At the RPBE level, oxygen as an impurity at the asymmetrical 86° (8 -9 1 5)//(4 -3 -1 -15) boundary in h.c.p. ruthenium (lowest arrangement found, 3.86 solute atoms per nm²) (remark: not checked against measurements; the solute changed the boundary's structure; a lower structure may exist) shows a segregation energy from its most stable site in bulk Ru, mean per solute atom (negative if bound) of -2.65 eV.